Computed values

DFT-PBE run on HfS3, ultrathin sheet, isotropic in-plane strain of +2.4% finished: ionization energy = 6.2 eV
PBE+D3(BJ) run on Zn2Au2O5 [P-3m1], on the lattice of Cd2Au2O5 finished: density of states within about 0.2 eV of the Fermi level = 0.611 states/eV per atom
PBE+D2 run on orthorhombic SiS2, +2.4% equibiaxial strain in (001) finished: mean electronic relative permittivity = 4.028, long-wavelength refractive index (mean over directions) = 2.007
optB88-vdW run on ScNbPS2 [R3m], -1.5% equibiaxial strain in (0001) finished: density of states within about 0.2 eV of the Fermi level = 0.450 states/eV per atom, energy relative to the unstrained cell = 4.715 meV/atom, mean in-plane stress, positive in tension = -2.710 GPa
DFT-r2SCAN run on Mn3BiO8 [R-3m] finished: magnetic moment = 0.7 μB per atom
HSE06@PBE run on ordered RbMg0.5Zn0.5F3 [P4/mmm], +1.5% equibiaxial strain in (001) finished: calculated band gap = 7.1 eV
DFT-r2SCAN run on BaAl2ZrO6 [P4/mmm] (remark: doubtful: it includes the strain energy of another functional's geometry) finished: formation energy = -3.2 eV per atom
DFT-HSE06 run on InGaAlSb3 [P3m1] finished: calculated band gap = 0.2 eV
DFT-r2SCAN run on Hf4WSi5 [R-3m] finished: volume = 18 Å³ per atom
PET-OMAD-S (machine-learned potential) run on ordered Al0.5Ga0.5As0.5P0.5 [Pmm2], +2.4% equibiaxial strain in (010) finished: energy relative to the unstrained cell = 11.16 meV/atom, mean in-plane stress, positive in tension = 3.424 GPa
DFT-PBEsol run on Nd2ZnVO6 [P4/mmm] finished: density = 7.308 g/cm³, mean distance to the nearest neighbour = 2.027 Å, lattice constant a = 3.819 Å, lattice constant c = 7.802 Å, mean distance from the V site to its 6 nearest neighbours = 1.883 Å
DFT-PBE run on Co2NiCu [P-6m2] finished: formation energy = 0.1 eV per atom
DFT (LDA) run on TaNbO5 [Pmn2_1], under biaxial strain of +3% in the (001) plane, other dimensions fixed finished: hole mass (harmonic mean over directions) = 2.239 m_e, mean in-plane stress, positive in tension = 10.96 GPa
DFT-PBE run on MgAgN [Pnma], -0.8% strain applied along the [100] axis finished: calculated band gap = 0.0 eV
DFT-PBE run on Cd2PI, ultrathin sheet, in the Cd2AsI lattice finished: electron effective mass = 0.08 electron masses
DFT-PBEsol run on Sr2ZrSnO6 [I4/m] finished: volume = 14 Å³ per atom